Simulation summary

With r²SCAN, we obtain for Y3Co2Ge4 (space group C2/m) a mean phonon frequency (Y) of 144 cm-1, a mean phonon frequency (Co) of 184 cm-1 and a mean phonon frequency (Ge) of 162 cm-1.
With r²SCAN, we obtain for K2Sm2IrO7 (space group R-3c) a mean phonon frequency (K) of 150 cm-1, a mean phonon frequency (Sm) of 131 cm-1, a mean phonon frequency (Ir) of 196 cm-1 and a mean phonon frequency (O) of 402 cm-1.
With r²SCAN, we obtain for CaMg2TeO6 (space group R3) a mean phonon frequency (Ca) of 243 cm-1, a mean phonon frequency (Mg) of 317 cm-1, a mean phonon frequency (Te) of 261 cm-1 and a mean phonon frequency (O) of 457 cm-1.
Calculations on Sr2GaSbSe5 (space group Cmc2_1) with r2SCAN+rVV10 yield a mean phonon frequency (Sr) of 104 cm-1, a mean phonon frequency (Ga) of 171 cm-1, a mean phonon frequency (Sb) of 106 cm-1 and a mean phonon frequency (Se) of 128 cm-1.
Calculations on Ga2GeO5 (space group Cmcm) with r²SCAN yield a mean phonon frequency (Ga) of 235 cm-1, a mean phonon frequency (Ge) of 285 cm-1 and a mean phonon frequency (O) of 488 cm-1.
Calculations on orthorhombic SiP2 (space group Pnma) with r2SCAN+rVV10 yield a mean phonon frequency (Si) of 358 cm-1 and a mean phonon frequency (P) of 294 cm-1.
Calculations on Sr4OF6 (space group P42/nmc) with r²SCAN yield a mean phonon frequency (Sr) of 148 cm-1, a mean phonon frequency (O) of 358 cm-1 and a mean phonon frequency (F) of 241 cm-1.
Calculations on Sc5Hf3N8 (space group R-3m) with r²SCAN yield a mean phonon frequency (Sc) of 281 cm-1, a mean phonon frequency (Hf) of 153 cm-1 and a mean phonon frequency (N) of 499 cm-1.
Calculations on Sc3Al5O12 (space group Ia-3d) with r²SCAN yield a mean phonon frequency (Sc) of 245 cm-1, a mean phonon frequency (Al) of 470 cm-1 and a mean phonon frequency (O) of 493 cm-1.
Calculations on MnSnTeO6 (space group P-31c) with r2SCAN+U yield a mean phonon frequency (Mn) of 160 cm-1, a mean phonon frequency (Sn) of 210 cm-1, a mean phonon frequency (Te) of 257 cm-1 and a mean phonon frequency (O) of 468 cm-1.
With r2SCAN+U, we obtain for CuCoAlO4 (space group P4_122) a mean phonon frequency (Cu) of 264 cm-1, a mean phonon frequency (Co) of 223 cm-1, a mean phonon frequency (Al) of 413 cm-1 and a mean phonon frequency (O) of 481 cm-1.
Calculations on Bi2Ge2Te5 (space group R3m) with r2SCAN+rVV10 yield a mean phonon frequency (Bi) of 72 cm-1, a mean phonon frequency (Ge) of 117 cm-1 and a mean phonon frequency (Te) of 93 cm-1.
Calculations on CaCu3O4 (space group Pm-3n) with r²SCAN yield a mean phonon frequency of 320 cm-1, a Debye temperature of the mean phonon frequency of 614 K, a widest phonon gap of 0 cm-1, a zero point energy of 59.6 meV/atom and an isochoric specific heat at 298 K of 0.546 J/(g K).
With r²SCAN, we obtain for AgTaO3 (space group R-3) a mean phonon frequency (Ag) of 77 cm-1, a mean phonon frequency (Ta) of 171 cm-1 and a mean phonon frequency (O) of 444 cm-1.
Calculations on Rb2B12H12 (space group Fm-3) with r²SCAN yield a mean phonon frequency (Rb) of 67 cm-1, a mean phonon frequency (B) of 721 cm-1 and a mean phonon frequency (H) of 1379 cm-1.
With r2SCAN+rVV10, we obtain for Ba6As3O (space group Cmc2_1) a mean phonon frequency of 105 cm-1, a Debye temperature of the mean phonon frequency of 202 K, a widest phonon gap of 106 cm-1, a zero point energy of 19.6 meV/atom and an isochoric specific heat at 298 K of 0.228 J/(g K).
Calculations on Ca3Te2Se (space group Immm) with r2SCAN+rVV10 yield a mean phonon frequency (Ca) of 164 cm-1, a mean phonon frequency (Te) of 98 cm-1 and a mean phonon frequency (Se) of 116 cm-1.
With r2SCAN+rVV10, we obtain for Ge3SeS2 (space group P2_1/m) a mean phonon frequency (Ge) of 126 cm-1, a mean phonon frequency (Se) of 136 cm-1 and a mean phonon frequency (S) of 214 cm-1.
With r²SCAN, we obtain for chalcopyrite AgAlSe2 (space group I-42d) a mean phonon frequency (Ag) of 71 cm-1, a mean phonon frequency (Al) of 309 cm-1 and a mean phonon frequency (Se) of 151 cm-1.
Calculations on CdGaAsS (space group R3m) with r²SCAN yield a mean phonon frequency (Cd) of 101 cm-1, a mean phonon frequency (Ga) of 172 cm-1, a mean phonon frequency (As) of 180 cm-1 and a mean phonon frequency (S) of 258 cm-1.
With r2SCAN+rVV10, we obtain for BaCuInSe3 (space group Cmcm) a mean phonon frequency of 113 cm-1, a Debye temperature of the mean phonon frequency of 216 K, a widest phonon gap of 0 cm-1, a zero point energy of 20.9 meV/atom and an isochoric specific heat at 298 K of 0.263 J/(g K).
Calculations on Ba2LaPaO6 (space group P21/c) with r²SCAN yield a mean phonon frequency (Ba) of 95 cm-1, a mean phonon frequency (La) of 140 cm-1, a mean phonon frequency (Pa) of 154 cm-1 and a mean phonon frequency (O) of 311 cm-1.
With r²SCAN, we obtain for La2TiS5 (space group Pnma) a mean phonon frequency (La) of 115 cm-1, a mean phonon frequency (Ti) of 213 cm-1 and a mean phonon frequency (S) of 230 cm-1.
Calculations on SnSeS (space group P6_3mc) with r2SCAN+rVV10 yield a mean phonon frequency (Sn) of 136 cm-1, a mean phonon frequency (Se) of 147 cm-1 and a mean phonon frequency (S) of 232 cm-1.
Calculations on BaAg2TiS4 (space group I222) with r²SCAN yield a mean phonon frequency (Ag) of 71 cm-1, a mean phonon frequency (Ba) of 75 cm-1, a mean phonon frequency (Ti) of 267 cm-1 and a mean phonon frequency (S) of 219 cm-1.
With r2SCAN+rVV10, we obtain for BiSb3Te6 (space group Cm) a mean phonon frequency (Bi) of 68 cm-1, a mean phonon frequency (Sb) of 88 cm-1 and a mean phonon frequency (Te) of 89 cm-1.
With r2SCAN+U+rVV10, we obtain for MnSn2I6 (space group P-31m) a mean phonon frequency (Mn) of 113 cm-1, a mean phonon frequency (Sn) of 80 cm-1 and a mean phonon frequency (I) of 71 cm-1.
Calculations on MnTiVSe4 (space group Cm) with r²SCAN yield a mean phonon frequency (Mn) of 135 cm-1, a mean phonon frequency (Ti) of 207 cm-1, a mean phonon frequency (V) of 198 cm-1 and a mean phonon frequency (Se) of 152 cm-1.
With r2SCAN+rVV10, we obtain for Sn5O6 (space group P2_1/c) a mean phonon frequency (Sn) of 153 cm-1 and a mean phonon frequency (O) of 419 cm-1.
With r2SCAN+U, we obtain for spinel MnIn2O4 a mean phonon frequency (Mn) of 189 cm-1, a mean phonon frequency (In) of 177 cm-1 and a mean phonon frequency (O) of 419 cm-1.
Calculations on Mg8B5N10I (space group Imma) with r²SCAN yield a mean phonon frequency (Mg) of 314 cm-1, a mean phonon frequency (B) of 778 cm-1, a mean phonon frequency (N) of 588 cm-1 and a mean phonon frequency (I) of 64 cm-1.
Calculations on V2P (space group Pnma) with r²SCAN yield a mean phonon frequency (V) of 240 cm-1 and a mean phonon frequency (P) of 354 cm-1.